Relaxed structures from a DFT study of these cases:
- C on Ga's site with added H near the interface of Al2O3 on GaN(0001)
- C on Ga's site near the interface of Al2O3 on GaN(0001)

They can include metastable forms and reference structures, such as a clean host or a free molecule. Learned potentials proposed many of the starting structures, and made any amorphous part.

A periodic cell (Al52CGa74H5N75O79, charge +3, net moment 1 μB), relaxed in r2SCAN:
286
Lattice="11.4785 0 0 -0.4415 11.47 0 -0.3313 -0.3754 23.6772" pbc="T T T"
N 7.846 5.495 0.045
N 0.799 10.11 0.018
N 8.73 2.461 0.104
N 2.527 4.006 0.053
N 10.942 4.781 0.082
N 6.533 0.175 0.225
N 0.335 1.695 0.169
N 4.748 6.266 0.171
N 1.688 7.06 0.245
N 6.955 8.555 0.158
N 3.903 9.369 0.177
N 10.033 7.834 0.321
N 9.148 10.899 0.276
Ga 5.156 1.489 0.647
Ga 2.159 2.199 0.664
Ga 10.468 3.006 0.727
Ga 7.343 3.733 0.652
Ga 4.307 4.465 0.724
Ga 1.211 5.22 0.73
Ga 9.566 5.974 0.745
Ga 0.354 8.384 0.738
Ga 2.552 10.642 0.707
Ga 8.29 0.74 0.828
Ga 6.551 6.75 0.756
Ga 3.497 7.582 0.773
Ga 8.661 9.111 0.847
Ga 5.663 9.837 0.803
Ga 10.961 11.352 0.759
N 5.189 1.447 2.654
N 2.109 2.21 2.656
N 10.495 2.966 2.698
N 7.394 3.73 2.672
N 4.3 4.497 2.708
N 1.211 5.257 2.72
N 9.611 5.997 2.74
N 6.525 6.791 2.737
N 0.367 8.361 2.714
N 2.549 10.636 2.689
N 10.953 11.385 2.716
N 8.287 0.688 2.768
N 3.435 7.572 2.758
N 8.725 9.098 2.815
N 5.651 9.855 2.759
Ga 10.064 7.799 3.097
Ga 1.666 7.042 3.158
Ga 6.505 0.193 3.346
Ga 3.439 0.955 3.314
Ga 0.355 1.707 3.33
Ga 8.72 2.482 3.345
Ga 5.636 3.218 3.31
Ga 2.55 3.974 3.327
Ga 7.827 5.492 3.33
Ga 4.76 6.267 3.334
Ga 3.869 9.38 3.337
Ga 0.807 10.151 3.343
Ga 10.932 4.72 3.355
Ga 6.95 8.567 3.383
Ga 9.187 10.904 3.367
N 6.517 0.182 5.305
N 3.442 0.964 5.284
N 0.352 1.703 5.3
N 8.725 2.462 5.313
N 5.633 3.242 5.282
N 2.534 3.998 5.302
N 10.919 4.686 5.329
N 7.839 5.52 5.298
N 4.725 6.306 5.304
N 1.31 7.08 5.335
N 10.398 7.675 5.348
N 6.998 8.577 5.34
N 3.859 9.369 5.304
N 0.832 10.259 5.298
N 9.205 10.884 5.329
C 0.128 7.442 5.402
H 0.627 9.362 5.718
Ga 5.194 1.464 5.947
Ga 4.309 4.498 5.937
Ga 11.384 -0.034 6.011
Ga 8.271 0.694 5.964
Ga 2.111 2.188 5.974
Ga 10.484 2.9 5.989
Ga 7.384 3.715 5.954
Ga 9.558 5.821 6.036
Ga 6.534 6.791 5.964
Ga 3.571 7.643 6.018
Ga 8.651 9.228 6.045
Ga 5.643 9.892 5.961
Ga 2.592 10.687 5.987
Ga 1.163 5.06 6.066
N -0.077 -0.092 7.947
N 8.296 0.652 7.908
N 5.179 1.445 7.886
N 2.094 2.195 7.929
N 10.513 2.942 7.94
N 7.414 3.731 7.896
N 4.309 4.505 7.869
N 9.596 6.001 7.927
N 6.535 6.805 7.893
N 3.411 7.565 7.896
N 8.765 9.076 7.923
N 5.626 9.869 7.896
N 2.538 10.633 7.917
N 1.208 5.239 7.97
N 0.342 8.311 8.201
Ga 5.635 3.223 8.518
Ga 4.772 6.277 8.516
Ga 6.956 8.603 8.545
Ga 6.51 0.199 8.568
Ga 3.432 0.938 8.6
Ga 8.732 2.438 8.563
Ga 2.586 3.954 8.577
Ga 10.89 4.721 8.634
Ga 7.816 5.507 8.596
Ga 1.697 7.014 8.619
Ga 10.021 7.761 8.625
Ga 3.858 9.376 8.569
Ga 0.804 10.136 8.646
Ga 9.202 10.888 8.614
Ga 0.349 1.673 8.656
N 5.632 3.247 10.43
N 4.782 6.316 10.418
N 6.486 0.244 10.5
N 3.399 0.916 10.538
N 8.741 2.44 10.486
N 2.604 3.965 10.514
N 7.811 5.525 10.535
N 6.987 8.661 10.455
N 3.852 9.368 10.483
N 9.218 10.878 10.538
N 0.344 1.628 10.632
N 10.874 4.734 10.574
N 1.706 7.011 10.576
N 10.056 7.74 10.558
N 0.799 10.017 10.595
Ga 1.228 5.198 11.039
Ga 7.391 3.705 11.07
Ga 4.383 4.547 11.092
Ga 6.51 6.862 11.106
Ga 3.498 7.585 11.114
Ga 8.764 9.11 11.129
Ga 5.632 9.924 11.085
Ga 8.272 0.662 11.202
Ga 5.146 1.514 11.182
Ga 2.126 2.199 11.224
Ga 10.472 2.913 11.179
Ga 2.544 10.607 11.235
Ga 9.53 6.005 11.319
Ga 0.337 8.227 11.279
Ga -0.515 11.271 11.337
H 8.305 0.579 12.73
O 6.597 7.4 12.849
O 4.775 1.941 12.943
O 7.321 3.349 12.876
O 4.805 4.785 12.912
O 1.105 5.027 12.852
O 3.905 7.517 12.896
O 9.085 8.958 12.937
O 5.329 10.019 12.883
O 1.833 2.446 13.04
O 10.397 3.005 13.094
O 9.04 6.125 13.149
O -0.242 10.711 13.111
O 2.553 10.821 13.094
O 0.229 7.84 13.155
Al 8.152 7.673 13.701
Al 5.61 3.301 13.758
Al 0.516 3.591 13.813
Al 5.307 8.412 13.83
Al 8.725 2.908 13.915
Al 4.063 6.071 13.921
Al 0.859 6.384 13.959
Al 4.156 10.929 13.963
Al 10.577 9.2 14.107
Al 1.142 11.114 14.346
Al 2.862 2.382 14.51
O 2.462 6.188 14.745
O 8.67 1.328 14.754
O -0.264 5.234 14.845
Al 9.362 5.736 14.936
O 6.972 8.638 14.864
O 5.56 0.492 15.014
O 4.131 3.592 14.983
O 4.265 9.446 14.98
O 5.093 6.871 15.078
O 9.643 7.63 15.108
O 3.084 0.716 15.192
O 0.45 0.761 15.233
O 6.674 2.986 15.223
O 8.98 4.031 15.198
O 0.705 9.572 15.228
O 9.45 10.263 15.233
O 1.389 3.132 15.348
Al 10.168 0.522 15.398
Al 7.046 1.183 15.602
O 7.551 5.968 15.671
Al 7.964 9.662 15.954
Al 6.51 7.337 16.146
Al 7.457 4.242 16.288
Al 4.523 0.856 16.504
Al 2.479 6.53 16.48
Al -0.097 5.157 16.648
O 7.261 11.112 16.576
Al 0.648 2.03 16.654
Al 4.324 3.97 16.713
Al 4.102 9.194 16.672
O 10.336 1.557 16.821
O 0.762 6.671 16.781
O 2.653 8.23 16.857
Al 0.964 8.964 16.873
O 9.77 5.841 16.985
Al 9.598 7.621 17.037
O 7.963 8.295 17.1
O 6.158 1.469 17.215
O 3.804 2.373 17.266
O 5.902 4.544 17.346
O 3.191 5.214 17.41
O 5.345 8.079 17.365
O 10.74 8.907 17.438
O 0.122 3.665 17.528
O 3.998 10.779 17.477
O 8.49 3.85 17.783
Al 9.495 2.462 18.043
Al 7.126 0.374 18.09
O 1.523 1.436 18.149
O 1.539 9.826 18.454
Al 9.055 5.373 18.716
O 8.483 1.179 18.772
Al 3.274 2.314 18.95
O 9.681 7.212 19.028
Al 5.069 7.685 19.068
Al 10.279 9.341 19.103
Al 1.542 -0.031 19.177
Al 5.876 4.642 19.166
O 5.91 10.796 19.268
O -0.627 11.052 19.283
Al 0.317 3.475 19.378
O 2.151 3.684 19.411
Al 2.91 5.339 19.369
O 4.633 6.017 19.42
O 1.633 6.649 19.43
O 8.695 10.133 19.407
Al 4.1 10.66 19.369
O 10.545 2.226 19.478
O 10.676 4.952 19.539
O 3.746 8.819 19.46
O 3.394 0.601 19.604
Al 1.934 8.453 19.642
Al 9.87 0.521 19.685
O 4.809 3.27 19.655
O 7.508 5.219 19.706
Al -0.22 6.687 19.848
Al 7.115 9.685 19.869
O 6.497 8.092 19.95
O 0.095 8.527 20.093
O 1.578 -0.283 21.125
O 0.524 3.592 21.317
O 3.018 5.173 21.311
O 3.982 10.632 21.337
O 9.334 0.647 21.421
O 6.714 2.062 21.35
Al 5.23 2.935 21.514
O 5.789 4.763 21.548
O 2.028 8.637 21.474
Al 3.163 0.463 21.646
O 3.416 2.289 21.555
O 8.93 3.859 21.578
Al 7.579 5.13 21.62
O 10.792 6.345 21.596
O 7.23 9.759 21.648
O 8.012 6.915 21.747
Al 0.469 9.596 21.733
Al 2.234 3.643 21.809
Al 10.59 4.522 21.835
O 4.829 7.64 21.759
O 10.021 9.264 21.778
Al 8.332 2.133 21.883
Al 6.623 8.069 21.875
Al 4.471 5.897 21.969
Al 3.66 9.004 21.977
Al 9.613 7.535 22.147
Al 8.757 10.486 22.12
H -0.015 1.304 22.823
H 6.236 -0.231 22.879
H 1.373 6.703 22.899
N 3.091 0.519 23.64
N 5.256 2.866 23.656

A periodic cell (Al52CGa74H5N75O79, charge +3, net moment 1 μB), relaxed in r2SCAN:
286
Lattice="11.4785 0 0 -0.4415 11.47 0 -0.3313 -0.3754 23.6772" pbc="T T T"
N 5.594 3.254 0.007
N 0.799 10.111 0.04
N 8.73 2.468 0.127
N 2.52 4.029 0.082
N 10.945 4.805 0.139
N 7.86 5.514 0.079
N 6.535 0.177 0.244
N 0.334 1.713 0.176
N 4.738 6.285 0.204
N 6.975 8.562 0.184
N 3.906 9.366 0.202
N 1.677 7.078 0.271
N 10.047 7.844 0.315
N 9.147 10.893 0.299
Ga 5.16 1.496 0.664
Ga 2.158 2.215 0.681
Ga 7.352 3.755 0.682
Ga 2.557 10.651 0.718
Ga 10.468 3.024 0.758
Ga 4.3 4.488 0.752
Ga 1.215 5.262 0.805
Ga 9.574 6.024 0.82
Ga 6.548 6.765 0.789
Ga 3.463 7.589 0.842
Ga 0.343 8.387 0.813
Ga 5.67 9.833 0.83
Ga 10.961 11.366 0.766
Ga 8.295 0.74 0.851
Ga 8.695 9.089 0.911
N 5.203 1.459 2.668
N 2.113 2.229 2.667
N 10.494 2.985 2.718
N 7.404 3.744 2.695
N 4.305 4.506 2.725
N 2.575 10.658 2.688
N 10.951 11.415 2.715
N 8.293 0.689 2.787
N 1.213 5.3 2.779
N 9.624 6.047 2.803
N 6.516 6.798 2.762
N 3.386 7.572 2.817
N 0.368 8.394 2.768
N 5.662 9.849 2.781
N 8.769 9.073 2.873
Ga 3.448 0.972 3.32
Ga 0.355 1.726 3.339
Ga 5.644 3.232 3.327
Ga 2.545 3.998 3.349
Ga 0.822 10.19 3.319
Ga 6.511 0.189 3.362
Ga 8.725 2.485 3.367
Ga 10.931 4.742 3.387
Ga 7.837 5.514 3.36
Ga 4.742 6.288 3.369
Ga 1.6 7.087 3.413
Ga 10.139 7.809 3.409
Ga 6.978 8.569 3.418
Ga 3.873 9.374 3.363
Ga 9.197 10.895 3.388
N 6.522 0.168 5.319
N 3.455 0.987 5.288
N 0.353 1.725 5.306
N 8.729 2.45 5.331
N 5.645 3.247 5.296
N 2.531 4.016 5.316
N 10.916 4.707 5.346
N 7.839 5.531 5.321
N 4.687 6.324 5.33
N 3.867 9.355 5.324
N 0.86 10.327 5.255
N 9.217 10.861 5.347
N 7.046 8.569 5.369
N 1.325 7.157 5.501
N 10.413 7.753 5.502
H 0.647 9.395 5.577
Ga 5.211 1.465 5.943
Ga 4.308 4.51 5.937
Ga 11.386 -0.023 5.977
Ga 8.288 0.66 5.961
Ga 2.111 2.211 5.969
Ga 10.487 2.929 5.988
Ga 7.402 3.727 5.958
Ga 1.169 5.161 6.032
Ga 9.587 5.916 6.009
Ga 6.503 6.8 5.964
Ga 3.372 7.612 5.993
Ga 8.821 9.096 6.02
Ga 5.666 9.853 5.958
Ga 2.618 10.694 5.953
C 0.185 7.686 6.177
N 0.267 8.004 7.515
N -0.081 -0.126 7.926
N 8.296 0.636 7.913
N 5.18 1.425 7.89
N 2.095 2.167 7.926
N 10.508 2.911 7.946
N 7.408 3.706 7.905
N 4.308 4.487 7.872
N 9.576 5.952 7.927
N 6.528 6.79 7.898
N 3.41 7.554 7.905
N 8.77 9.065 7.937
N 5.632 9.855 7.9
N 2.543 10.601 7.893
N 1.204 5.187 7.967
Ga 5.629 3.209 8.514
Ga 4.762 6.27 8.501
Ga 1.688 6.977 8.53
Ga 10.016 7.722 8.548
Ga 6.965 8.588 8.527
Ga 3.871 9.341 8.548
Ga 6.512 0.176 8.555
Ga 3.436 0.924 8.588
Ga 0.35 1.659 8.646
Ga 8.727 2.42 8.553
Ga 2.582 3.933 8.563
Ga 10.886 4.697 8.615
Ga 7.808 5.489 8.582
Ga 0.826 10.183 8.599
Ga 9.188 10.859 8.591
N 5.628 3.23 10.431
N 4.772 6.298 10.41
N 6.986 8.645 10.446
N 6.489 0.228 10.5
N 3.397 0.896 10.527
N 8.741 2.421 10.49
N 2.601 3.95 10.505
N 7.805 5.513 10.527
N 1.678 7.011 10.49
N 10.082 7.728 10.481
N 3.853 9.353 10.467
N 0.793 9.971 10.511
N 9.219 10.863 10.527
N 0.347 1.604 10.622
N 10.87 4.714 10.563
Ga 1.221 5.192 11.003
Ga 7.387 3.698 11.06
Ga 4.376 4.534 11.085
Ga 6.498 6.847 11.091
Ga 3.479 7.567 11.077
Ga 8.773 9.078 11.086
Ga 5.63 9.901 11.079
Ga 8.274 0.644 11.167
Ga 5.144 1.497 11.174
Ga 2.126 2.187 11.213
Ga 10.478 2.898 11.17
Ga 0.332 8.199 11.243
Ga 2.543 10.581 11.206
Ga 9.532 5.996 11.285
Ga -0.511 11.246 11.304
H 8.314 0.538 12.717
O 1.117 5.029 12.826
O 6.575 7.394 12.835
O 4.784 1.911 12.941
O 7.321 3.335 12.866
O 4.795 4.769 12.91
O 3.874 7.506 12.87
O 9.088 8.931 12.897
O 5.308 10.021 12.874
O 1.838 2.441 13.03
O 10.405 3 13.085
O 9.038 6.122 13.123
O 0.234 7.827 13.12
O -0.235 10.68 13.07
O 2.535 10.805 13.062
Al 8.135 7.665 13.673
Al 5.609 3.286 13.753
Al 0.525 3.593 13.8
Al 5.283 8.413 13.816
Al 8.731 2.914 13.899
Al 4.052 6.07 13.905
Al 0.864 6.377 13.939
Al 4.132 10.943 13.957
Al 10.571 9.174 14.08
Al 1.135 11.092 14.315
Al 2.861 2.365 14.504
O 8.675 1.312 14.703
O 2.455 6.181 14.745
O -0.259 5.227 14.829
O 6.966 8.641 14.842
Al 9.363 5.741 14.916
O 5.572 0.479 15.01
O 4.137 3.564 14.978
O 4.244 9.449 14.97
O 5.083 6.88 15.055
O 9.654 7.629 15.085
O 0.451 0.743 15.209
O 3.102 0.689 15.159
O 6.689 2.976 15.212
O 8.988 4.029 15.186
O 0.7 9.558 15.209
O 9.445 10.25 15.193
O 1.39 3.115 15.34
Al 10.169 0.504 15.373
Al 7.055 1.176 15.593
O 7.542 5.964 15.636
Al 7.965 9.656 15.933
Al 6.506 7.337 16.124
Al 7.464 4.241 16.276
Al 4.538 0.846 16.502
Al 2.461 6.518 16.485
Al 0.641 2.01 16.642
Al -0.118 5.135 16.642
O 7.289 11.119 16.565
Al 4.326 3.962 16.706
Al 4.09 9.187 16.664
O 10.324 1.531 16.801
O 0.753 6.631 16.807
O 2.635 8.226 16.847
Al 0.964 8.993 16.872
O 9.752 5.843 16.958
Al 9.607 7.623 17.026
O 7.965 8.287 17.073
O 6.169 1.46 17.207
O 3.811 2.362 17.259
O 5.908 4.539 17.33
O 3.198 5.206 17.403
O 5.342 8.077 17.352
O 10.741 8.92 17.43
O 0.086 3.629 17.511
O 3.997 10.774 17.474
O 8.495 3.847 17.772
Al 9.521 2.467 18.032
Al 7.146 0.372 18.085
O 1.53 1.416 18.128
O 1.54 9.832 18.456
Al 9.054 5.378 18.704
O 8.49 1.194 18.773
Al 3.255 2.311 18.933
O 9.681 7.224 19.008
Al 5.88 4.652 19.149
Al 5.073 7.691 19.062
Al 10.272 9.336 19.106
Al 1.536 -0.032 19.186
O 5.912 10.807 19.266
O -0.632 11.05 19.292
Al 0.307 3.495 19.384
O 2.14 3.685 19.394
Al 2.919 5.337 19.374
O 4.641 6.021 19.405
O 1.646 6.65 19.439
O 8.686 10.137 19.398
Al 4.1 10.662 19.372
O 10.559 2.223 19.481
O 10.688 4.972 19.48
O 3.747 8.822 19.45
O 3.394 0.61 19.613
Al 1.936 8.454 19.649
Al 9.866 0.523 19.695
O 4.808 3.284 19.652
O 7.511 5.212 19.708
Al -0.217 6.686 19.837
Al 7.111 9.694 19.882
O 6.493 8.101 19.955
O 0.095 8.523 20.092
O 1.578 -0.279 21.133
O 0.519 3.629 21.327
O 3.034 5.17 21.315
O 3.979 10.632 21.344
O 9.32 0.651 21.432
O 6.703 2.088 21.387
Al 5.211 2.967 21.502
O 2.03 8.644 21.481
O 3.411 2.308 21.571
O 8.941 3.869 21.601
O 5.788 4.78 21.576
Al 7.583 5.142 21.634
O 10.779 6.337 21.583
Al 3.164 0.472 21.654
O 7.228 9.767 21.658
Al 2.226 3.663 21.843
O 8.013 6.923 21.75
O 4.833 7.649 21.775
O 10.022 9.274 21.777
Al 0.469 9.598 21.753
Al 8.335 2.145 21.907
Al 10.593 4.536 21.91
Al 6.627 8.077 21.897
Al 4.467 5.912 22.005
Al 3.659 9.007 22.005
Al 8.754 10.487 22.144
Al 9.619 7.54 22.155
H -0.018 1.329 22.831
H 6.235 -0.232 22.898
H 1.355 6.727 22.926
N 3.094 0.533 23.648

A periodic cell (Al52CGa74H5N75O79, charge +4), relaxed in r2SCAN:
286
Lattice="11.4785 0 0 -0.4415 11.47 0 -0.3313 -0.3754 23.6772" pbc="T T T"
N 5.603 3.246 0
N 0.811 10.108 0.03
N 8.738 2.472 0.121
N 2.536 4.013 0.05
N 10.953 4.79 0.089
N 7.858 5.503 0.059
N 6.544 0.182 0.231
N 0.341 1.701 0.168
N 4.762 6.271 0.169
N 1.705 7.062 0.22
N 6.968 8.561 0.16
N 3.917 9.372 0.164
N 10.052 7.842 0.346
N 9.151 10.908 0.278
Ga 5.163 1.493 0.656
Ga 2.165 2.208 0.666
Ga 10.482 3.018 0.743
Ga 7.354 3.748 0.675
Ga 4.304 4.486 0.728
Ga 2.57 10.647 0.7
Ga 8.299 0.749 0.842
Ga 1.224 5.246 0.754
Ga 9.578 5.981 0.761
Ga 6.557 6.762 0.766
Ga 3.495 7.589 0.789
Ga 0.394 8.374 0.767
Ga 5.669 9.841 0.806
Ga 10.967 11.357 0.757
Ga 8.669 9.122 0.856
N 5.207 1.451 2.662
N 2.122 2.206 2.652
N 10.511 2.979 2.711
N 7.414 3.741 2.69
N 4.318 4.497 2.703
N 1.235 5.263 2.71
N 6.548 6.794 2.739
N 3.458 7.57 2.732
N 0.413 8.351 2.744
N 2.58 10.639 2.672
N 10.959 11.389 2.711
N 8.303 0.695 2.78
N 9.633 6.014 2.768
N 8.747 9.098 2.828
N 5.675 9.858 2.757
Ga 10.114 7.814 3.054
Ga 3.454 0.951 3.315
Ga 0.367 1.708 3.333
Ga 5.652 3.222 3.317
Ga 2.558 3.976 3.334
Ga 4.773 6.277 3.344
Ga 3.892 9.36 3.343
Ga 0.834 10.159 3.31
Ga 6.521 0.19 3.358
Ga 8.741 2.489 3.362
Ga 10.97 4.738 3.373
Ga 7.848 5.506 3.355
Ga 1.704 7.031 3.389
Ga 6.968 8.567 3.398
Ga 9.2 10.903 3.385
N 6.532 0.178 5.314
N 3.451 0.951 5.281
N 0.355 1.683 5.303
N 8.75 2.47 5.327
N 5.655 3.231 5.283
N 2.551 3.96 5.297
N 10.952 4.73 5.338
N 7.869 5.53 5.317
N 4.787 6.286 5.301
N 1.766 6.938 5.285
N 3.889 9.352 5.303
N 0.855 10.236 5.252
N 9.2 10.875 5.347
N 7.002 8.576 5.352
H 0.731 9.255 5.484
N 10.311 7.847 5.712
Ga 5.2 1.456 5.938
Ga 4.313 4.501 5.915
Ga 3.423 7.57 5.932
Ga 2.609 10.655 5.95
Ga 11.393 -0.07 5.983
Ga 8.285 0.696 5.967
Ga 2.11 2.191 5.965
Ga 10.52 2.934 5.983
Ga 7.401 3.723 5.955
Ga 1.239 5.253 5.971
Ga 9.592 5.853 6.046
Ga 6.533 6.793 5.971
Ga 5.636 9.873 5.956
Ga 8.659 9.195 6.059
C -0.36 8.02 6.63
N 0.201 8.206 7.726
N -0.102 -0.12 7.935
N 8.286 0.648 7.917
N 5.164 1.43 7.882
N 2.081 2.172 7.922
N 10.505 2.931 7.941
N 7.396 3.709 7.9
N 4.298 4.497 7.857
N 1.189 5.224 7.943
N 6.528 6.8 7.907
N 3.407 7.567 7.882
N 5.607 9.872 7.899
N 2.515 10.603 7.893
N 9.562 5.965 7.961
N 8.717 9.083 7.973
Ga 5.612 3.211 8.51
Ga 2.567 3.942 8.545
Ga 4.756 6.276 8.497
Ga 3.847 9.35 8.548
Ga 6.498 0.192 8.565
Ga 3.422 0.925 8.586
Ga 0.335 1.667 8.645
Ga 8.723 2.431 8.559
Ga 10.893 4.706 8.629
Ga 7.777 5.474 8.605
Ga 1.748 6.937 8.575
Ga 6.905 8.605 8.563
Ga 0.804 10.209 8.642
Ga 9.171 10.881 8.63
Ga 9.81 7.696 8.736
N 5.613 3.235 10.426
N 4.759 6.307 10.409
N 6.472 0.24 10.502
N 3.38 0.901 10.525
N 8.731 2.431 10.489
N 2.586 3.96 10.492
N 7.789 5.516 10.546
N 1.666 7.022 10.51
N 6.958 8.654 10.475
N 3.832 9.363 10.468
N 0.772 9.983 10.543
N 0.331 1.609 10.62
N 10.858 4.723 10.575
N 10.029 7.734 10.592
N 9.201 10.871 10.556
Ga 1.21 5.195 11.02
Ga 7.371 3.694 11.068
Ga 4.362 4.54 11.082
Ga 6.48 6.85 11.12
Ga 3.475 7.582 11.095
Ga 5.601 9.921 11.093
Ga 8.25 0.663 11.198
Ga 5.123 1.505 11.179
Ga 2.11 2.195 11.205
Ga 10.465 2.902 11.18
Ga 8.722 9.116 11.166
Ga 2.525 10.591 11.221
Ga 9.51 5.974 11.345
Ga 0.319 8.214 11.275
Ga -0.529 11.26 11.336
H 8.291 0.555 12.735
O 1.111 5.035 12.835
O 4.753 1.933 12.944
O 7.314 3.331 12.87
O 4.802 4.78 12.9
O 6.574 7.394 12.86
O 3.882 7.513 12.879
O 5.295 10.029 12.886
O 1.829 2.446 13.019
O 9.061 8.947 12.956
O 10.397 3.008 13.09
O 0.223 7.828 13.136
O -0.252 10.687 13.095
O 2.523 10.803 13.071
O 9.027 6.116 13.161
Al 8.127 7.657 13.72
Al 5.605 3.295 13.755
Al 0.523 3.594 13.805
Al 5.282 8.424 13.834
Al 8.724 2.914 13.913
Al 4.061 6.07 13.908
Al 0.864 6.382 13.954
Al 4.116 10.951 13.972
Al 10.559 9.183 14.119
Al 1.128 11.088 14.335
Al 2.872 2.365 14.48
O 8.676 1.321 14.729
O 2.463 6.181 14.739
O -0.254 5.229 14.841
Al 9.369 5.738 14.948
O 6.954 8.645 14.868
O 5.572 0.493 15.007
O 4.133 3.583 14.969
O 4.24 9.458 14.981
O 5.076 6.879 15.074
O 9.642 7.632 15.109
O 0.458 0.743 15.234
O 3.11 0.689 15.152
O 6.681 2.984 15.213
O 8.979 4.033 15.196
O 0.693 9.546 15.217
O 9.445 10.263 15.232
O 1.402 3.115 15.329
Al 10.173 0.519 15.394
Al 7.055 1.183 15.597
O 7.546 5.978 15.659
Al 7.958 9.664 15.952
Al 6.497 7.342 16.146
Al 7.454 4.248 16.279
Al 4.538 0.858 16.5
Al 2.489 6.537 16.47
Al 0.654 2.037 16.645
Al -0.085 5.173 16.647
O 7.272 11.123 16.575
Al 4.316 3.972 16.698
Al 4.098 9.204 16.675
O 10.335 1.58 16.802
O 0.765 6.701 16.759
O 2.658 8.232 16.86
Al 0.955 8.932 16.866
O 9.774 5.843 16.971
Al 9.588 7.623 17.049
O 7.954 8.298 17.099
O 6.165 1.477 17.209
O 3.805 2.371 17.248
O 5.896 4.551 17.325
O 3.184 5.213 17.402
O 5.34 8.086 17.365
O 10.731 8.913 17.437
O 0.147 3.68 17.519
O 4.002 10.789 17.48
O 8.485 3.858 17.777
Al 9.491 2.469 18.035
Al 7.13 0.38 18.088
O 1.534 1.439 18.14
O 1.531 9.822 18.448
Al 9.055 5.376 18.713
O 8.483 1.189 18.774
Al 3.257 2.311 18.924
O 9.673 7.203 19.016
Al 5.876 4.651 19.142
Al 5.071 7.693 19.07
Al 10.29 9.366 19.098
Al 1.548 -0.031 19.171
O 5.917 10.803 19.267
O -0.623 11.073 19.279
Al 0.319 3.488 19.373
O 2.156 3.685 19.415
Al 2.909 5.346 19.364
O 4.635 6.021 19.41
O 1.626 6.653 19.422
O 8.704 10.144 19.42
Al 4.106 10.668 19.373
O 10.548 2.237 19.465
O 10.676 4.957 19.534
O 3.748 8.827 19.464
O 3.394 0.609 19.605
O 4.82 3.272 19.639
Al 1.931 8.457 19.638
Al 9.873 0.537 19.69
O 7.504 5.221 19.703
Al -0.228 6.693 19.848
O 6.505 8.096 19.948
Al 7.121 9.691 19.868
O 0.086 8.532 20.093
O 1.582 -0.28 21.127
O 0.524 3.599 21.316
O 3.024 5.181 21.305
O 3.988 10.641 21.334
O 9.333 0.662 21.427
O 6.701 2.062 21.39
Al 5.218 2.954 21.478
O 2.029 8.64 21.469
Al 3.168 0.471 21.641
O 3.428 2.302 21.561
O 8.929 3.864 21.582
O 5.791 4.764 21.558
Al 7.581 5.139 21.612
O 10.789 6.349 21.597
O 7.231 9.767 21.649
Al 0.474 9.598 21.739
Al 2.234 3.654 21.803
Al 10.593 4.528 21.842
O 8.021 6.92 21.756
O 4.839 7.645 21.754
O 10.027 9.271 21.796
Al 8.336 2.144 21.898
Al 6.63 8.075 21.873
Al 4.474 5.906 21.968
Al 3.666 9.008 21.965
Al 8.758 10.493 22.118
Al 9.623 7.542 22.166
H -0.012 1.317 22.823
H 6.242 -0.217 22.885
H 1.382 6.712 22.876
N 3.102 0.529 23.638
